{"formula": "BaCaSn₂O₆", "sg": "Pmn2₁", "xc": "r²SCAN+SOC", "valence spin splitting [meV]": 0.00, "conduction spin splitting [meV]": 0.00}
{"formula": "SrTeS₂", "sg": "C2/c", "xc": "r²SCAN+SOC", "valence spin splitting [meV]": 0.00, "valence spin splitting coefficient α [eV Å]": 0.00, "conduction spin splitting [meV]": 0.00, "conduction spin splitting coefficient α [eV Å]": 0.00}
{"formula": "alpha-cadmium(II) chromate", "xc": "r²SCAN+SOC", "valence spin splitting [meV]": 0.00, "valence spin splitting coefficient α [eV Å]": 0.00, "conduction spin splitting [meV]": 0.00, "conduction spin splitting coefficient α [eV Å]": 0.00}
{"formula": "KScIn₂Br₆", "sg": "R3̄", "xc": "r²SCAN+SOC", "valence spin splitting [meV]": 0.00, "valence spin splitting coefficient α [eV Å]": 0.00, "conduction spin splitting [meV]": 0.00, "conduction spin splitting coefficient α [eV Å]": 0.00}